Computed values

Al4 Cu1 Ni2 (C2/m, no. 12), palladium dopant on a nickel site (PdNi) (site 2 of 2), with 12.5% palladium
functional: DFT (LDA)
density of states within about 0.4 eV of the Fermi energy: 0.300 states/eV per atom

As1 Cu3 Te4 (I-42m, no. 121), neutral carbon interstitial (C_i), 32-site supercell
functional: DFT-r2SCAN
density of states within about 0.4 eV of the Fermi energy: 0.394 states/eV per atom

Al2 Cu1 Pt2 (P4/mbm, no. 127), gold dopant on a platinum site (AuPt), sublattice concentration 1/12
functional: DFT (LDA)
density of states within about 0.4 eV of the Fermi energy: 0.263 states/eV per atom

Ta3TiCu6Ga2 (Cm)
functional: DFT-HSE06
density of states within about 0.4 eV of the Fermi energy: 0.636 states/eV per atom
energy of mixing ΔE_mix (reference states: Ti2Cu3Ga and Ta2Cu3Ga, both in space group Cmmm): 36.18 meV atom⁻¹

Hf1 Se6 Ta1 Ti1 (P3m1, no. 156)
functional: rev-vdW-DF2
density of states within about 0.4 eV of the Fermi energy: 0.356 states/eV per atom

Al1 Ga1 Hf10 Zn4 (Cmmm, no. 65)
functional: OFR2
density of states within about 0.4 eV of the Fermi energy: 0.813 states/eV per atom

HfZr2Ga2 (P4/mbm)
functional: r²SCAN-L
density of states within about 0.4 eV of the Fermi energy: 1.016 states/eV per atom

Ca2 Ga1 Rh4 Sn3 (C222, no. 21)
functional: DFT-r2SCAN
density of states within about 0.4 eV of the Fermi energy: 0.470 states/eV per atom